Calculated properties

Task: estimate the transition-state theory on rev-vdW-DF2//r2SCAN+rVV10 result for the reaction [C8H17O3P]H* + Ru(EtCp)2 → [C8H17O3P]Ru(EtCp)* + EtCpH (Ru(EtCp)2 = bis(ethylcyclopentadienyl)ruthenium) at a full inhibitor layer of octylphosphonic acid (bound by OctPO3H2 + OH* → PC8H18O3* + H2O; 0.7 per nm²) on methylated amorphous SiO2 as a model for SiOCH, with 2.8 Si–CH3 nm⁻² and 1.4 OH nm⁻² (cell footprint 1.45 nm², gas pressure set to 10 Pa) (remark: not checked against measurements; one patch of a glass that a learned potential made; the separated products may be too high; the slab may have a lower form; with estimated vibrations).
Answer: Arrhenius activation energy of desorption of the gaseous product (250 °C) 1.60 eV and log10 of the rate constant of desorption of the gaseous product in s⁻¹ (250 °C) 3.8